MgCrPd6 (P4/mmm); r2SCAN+SOC; magnetocrystalline anisotropy constant: -0.26 MJ/m³; magnetocrystalline anisotropy (MCA): -0.20 meV per magnetic atom
Fe2Ni5 (C2/c); r2SCAN+SOC; orbital moment of Fe with magnetisation in the [0.02 0 1] direction: 0.054 μ_B; μ$_{orb}$ of Fe (spins ∥ b): 0.057 μ_B
CuNi$_4$Se$_8$ (F-43m); r2SCAN meta-GGA; spin polarization at the Fermi level: 8 %
MnCo$_2$ (P-3m1); r2SCAN+SOC; magnetocrystalline anisotropy constant: 2.06 MJ/m³; magnetocrystalline anisotropy (MCA): 0.15 meV per magnetic atom; μ₀H_K: 2.2 T; κ (magnetic hardness): 0.68; theoretical limit of the magnetic energy product (BH)_max: 1116 kJ/m³
FePd6Cu2 (C2/m); r2SCAN+SOC; orbital moment of Fe with magnetisation in the [1 0 0.44] direction: 0.058 μ_B; orbital moment of Cu with magnetisation in the [1 0 0.44] direction: 0.003 μ_B; μ$_{orb}$ of Fe (spins ∥ b): 0.064 μ_B
PbClF(001)/AcBr$_3$(10-11) interface; r2SCAN+rVV10 with HSE06 band edges (remark: this method missed its lab check); conduction-band edge of PbClF above that of AcBr$_3$: -1.46 eV
Al$_2$TiCl$_8$ (C2/c); r2SCAN+SOC; magnetocrystalline anisotropy constant: 0.0009 MJ/m³; magnetocrystalline anisotropy (MCA): 0.0016 meV per magnetic atom
Ti$_3$Mo$_2$Pt (P4/mmm); r2SCAN meta-GGA; principal EFG component V$_{zz}$ at the Pt site: -26.1 ×10²¹ V/m²; asymmetry parameter of the electric field gradient at Pt: 0.00
Mg$_4$Au$_2$Ga (R-3m); r2SCAN meta-GGA; principal EFG component V$_{zz}$ at the Au site: -0.74 ×10²¹ V/m²; asymmetry parameter of the electric field gradient at Au: 0.00; magnitude of e²qQ/h at the Au site: 9.82 MHz; highest nuclear quadrupole resonance frequency of gold: 4.91 MHz
Ba$_2$CoN$_2$ (I4/mmm); r2SCAN meta-GGA; m$_e$* (∥ ab): 1.6 m₀; m$_e$*[001]: 4.9 m₀
Fe$_2$CoAuN (P4/mmm); r2SCAN meta-GGA; magnitude of e²qQ/h at the N site: 0.134 MHz
Cu$_{14}$AuSn (Amm2); r2SCAN meta-GGA; principal EFG component V$_{zz}$ at the Au site: -10.1 ×10²¹ V/m²; asymmetry parameter of the electric field gradient at Au: 0.48; magnitude of e²qQ/h at the Au site: 133 MHz; highest nuclear quadrupole resonance frequency of gold: 69.1 MHz
C$_{22}$H$_{18}$Cr$_2$HgO$_{10}$ (P-1); r2SCAN+rVV10; principal EFG component V$_{zz}$ at the Hg site: -59.8 ×10²¹ V/m²; asymmetry parameter of the electric field gradient at Hg: 0.06
Pb$_3$BiV$_3$O$_{12}$ (Cc), on the r2SCAN structure; G0W0@HSE06; calculated energy gap: 4.4 eV
MnNi$_4$Sb (C2/m); r2SCAN+SOC; magnetocrystalline anisotropy constant: 0.65 MJ/m³; magnetocrystalline anisotropy (MCA): 0.30 meV per magnetic atom
Ca$_2$Mn(BO$_3$)$_2$ (C2/m); r2SCAN+SOC; magnetocrystalline anisotropy (MCA): 0.0063 meV per magnetic atom
CrNi$_9$Ga$_2$ (P4/mmm); r2SCAN+SOC; magnetocrystalline anisotropy constant: -0.021 MJ/m³; magnetocrystalline anisotropy (MCA): -0.017 meV per magnetic atom
Ca$_3$Pt$_2$Al$_2$ (Pbcm); r2SCAN meta-GGA; principal EFG component V$_{zz}$ at the Pt site: 30.1 ×10²¹ V/m²; asymmetry parameter of the electric field gradient at Pt: 0.65
Ta$_2$WCo$_9$ (P4/mmm); r2SCAN+SOC; local orbital moment on Ta for spin quantisation along the c axis: -0.006 μ_B; local orbital moment on W for spin quantisation along the c axis: 0.006 μ_B; m$_L$(Ta) with spins along the a direction: -0.007 μ_B; m$_L$(W) with spins along the a direction: 0.007 μ_B
NaFeIO$_6$ (P312); r2SCAN meta-GGA; Fe atomic magnetic moment μ(Fe): 1.66 μ_B
CrRuIrAl (F-43m), 193Ir Mössbauer effect; r2SCAN meta-GGA; quadrupole splitting (QS) at the Ir site: -0.13 mm/s; principal EFG component V$_{zz}$ at the Ir site: -0.79 ×10²¹ V/m²; asymmetry parameter of the electric field gradient at Ir: 0.69
Lu$_3$ScO$_6$ (R-3), Lu$_{i}$, in the growth that favours it most; r2SCAN with HSE06 band edges; defect formation enthalpy with the Fermi energy at midgap: 0.18 eV
K$_3$MgIr$_2$O$_9$ (P6$_3$/mmc); r2SCAN meta-GGA; principal EFG component V$_{zz}$ at the Ir site: -14.8 ×10²¹ V/m²; asymmetry parameter of the electric field gradient at Ir: 0.15
CaIrGaAl3 (Pmma); r2SCAN meta-GGA; magnitude of e²qQ/h at the Ir site: 135 MHz; highest nuclear quadrupole resonance frequency of iridium: 70.9 MHz
Ag$_{14}$AuGa (Amm2); r2SCAN meta-GGA; principal EFG component V$_{zz}$ at the Au site: -4.84 ×10²¹ V/m²; asymmetry parameter of the electric field gradient at Au: 0.98; magnitude of e²qQ/h at the Au site: 64.1 MHz; highest nuclear quadrupole resonance frequency of gold: 36.8 MHz
Hf$_3$IrPd$_2$Al$_3$ (P-62m); r2SCAN meta-GGA; asymmetry parameter of the electric field gradient at Hf: 0.39; principal EFG component V$_{zz}$ at the Ir site: 12.3 ×10²¹ V/m²; asymmetry parameter of the electric field gradient at Ir: 0.00
LaMgIr$_2$Ga$_2$ (P-3m1); r2SCAN meta-GGA; principal EFG component V$_{zz}$ at the Ir site: 16.5 ×10²¹ V/m²; asymmetry parameter of the electric field gradient at Ir: 0.00; magnitude of e²qQ/h at the Ir site: 326 MHz; highest nuclear quadrupole resonance frequency of iridium: 163 MHz
AgAuZn$_6$ (R-3), 197Au Mössbauer effect; r2SCAN meta-GGA; quadrupole splitting (QS) at the Au site: 1.61 mm/s; principal EFG component V$_{zz}$ at the Au site: 15.1 ×10²¹ V/m²; asymmetry parameter of the electric field gradient at Au: 0.01
Ti$_2$CoNiIr$_2$Ga$_2$ (P-4m2); r2SCAN meta-GGA; principal EFG component V$_{zz}$ at the Ni site: 0.04 ×10²¹ V/m²
barium monoferrite (BaFe2S4) (I4/m); r2SCAN+SOC; magnetocrystalline anisotropy constant: -0.11 MJ/m³; magnetocrystalline anisotropy (MCA): -0.057 meV per magnetic atom
Sc$_2$AuS (Cmcm); r2SCAN meta-GGA; principal EFG component V$_{zz}$ at the Au site: -30.7 ×10²¹ V/m²; asymmetry parameter of the electric field gradient at Au: 0.42; magnitude of e²qQ/h at the Au site: 406 MHz; highest nuclear quadrupole resonance frequency of gold: 209 MHz
Fe3Ni3Ir2 (Immm); r2SCAN+SOC; μ$_{orb}$ of Ir (spins ∥ b): 0.018 μ_B